CCSD(T)//ωB97X-D3(BJ) predicts that gas-phase ligand exchange between ZrH3Cl and BH3 to form ZrH4 and BH2Cl (remark: not checked against measurements) has a 298 K reaction enthalpy of 131.7 kJ mol⁻¹.
r²SCAN (VASP) predicts that substitutional P solute on the Ag site at a coherent (111) twin boundary in Ag (Fm-3m) has a defect relaxation volume away from the fault, in the bulk-like region of -6.3 Å3.